{"formula": "hexagonal CsRbNiC2", "sg": "P-6m2, hexagonal", "xc": "HISS+SOC", "average volume per atom [Å³/atom]": 25.6}